## HfO2 (polar orthorhombic, No. 29) doped with Sr and W on 3.12% and 3.12% of the cation sites respectively, stress-free, one Hf30SrWO64 SQS, monodomain, 1 = long axis, 3 = polarization direction with fluorite as the nonpolar reference
LDA results
remark: not checked against measurements
piezoelectric coefficient d33: -2.7 pm/V
piezoelectric coefficient d31: -2.4 pm/V
piezoelectric coefficient d32: -1.6 pm/V
piezoelectric coefficient d15: -1.8 pm/V
piezoelectric coefficient d24: 8.1 pm/V
effective piezoelectric coefficient d33,f of a clamped film along c: -4.06 pm/V

## cation–anion codoped Pca2₁ Hf0.5Zr0.5O2 (Gd on 12.5% of cation sites, F on 6.25% of anion sites), stress-free, one Hf14Zr14Gd4O60F4 SQS, monodomain, 1 = long axis, 3 = polarization direction with fluorite as the nonpolar reference
r2SCAN results
remark: not checked against measurements
piezoelectric coefficient d33: -1.9 pm/V
piezoelectric coefficient d31: -2.9 pm/V
piezoelectric coefficient d32: -2.0 pm/V
piezoelectric coefficient d15: -2.8 pm/V
piezoelectric coefficient d24: 7.7 pm/V
effective piezoelectric coefficient d33,f of a clamped film along c: -3.52 pm/V

## polar orthorhombic (Pca21) Hf0.5Zr0.5O2 with La on 3.12% of the cation sites and H on 1.56% of the anion sites, stress-free, one quasi-random Zr16Hf15LaO63H cell, single domain, axis 1 the long one and 3 along the polarization as counted from fluorite
HSE06 results
remark: not checked against measurements
piezoelectric coefficient d33: -1.7 pm/V
piezoelectric coefficient d31: -4.4 pm/V
piezoelectric coefficient d32: -1.9 pm/V
piezoelectric coefficient d15: -4.0 pm/V
piezoelectric coefficient d24: 5.9 pm/V
effective piezoelectric coefficient d33,f of a clamped film along c: -3.47 pm/V

## polar orthorhombic (Pca21) Hf0.5Zr0.5O2 with Gd on 6.25% of the cation sites, Si on 3.12% of the cation sites and compensating vacancies on 1.56% of the O sites, stress-free, one quasi-random Zr15Hf14Gd2SiO63 cell, single domain, axis 1 the long one and 3 along the polarization as counted from fluorite
PBEsol results
remark: not checked against measurements
piezoelectric coefficient d33: -0.6 pm/V
piezoelectric coefficient d31: -0.5 pm/V
piezoelectric coefficient d32: -2.1 pm/V
piezoelectric coefficient d15: 2.5 pm/V
piezoelectric coefficient d24: 14.0 pm/V
effective piezoelectric coefficient d33,f of a clamped film along c: -1.50 pm/V